Crystal; Space group; System; Method; Volume [Å³/atom]
trigonal ordered Mg0.5Zn1.5CuSi; #156; -; PBEsol; 14.9
trigonal ordered Zn0.5Mg0.5S0.25Se0.75; #156; -; PET-OMAD-S (machine-learned potential); 23.4
orthorhombic NiRuCu3; #44; -; SevenNet-l3i5 (machine-learned potential); 12.2
orthorhombic WCrNi6; #25; -2% [010] uniaxial strain; PBEsol; 10.9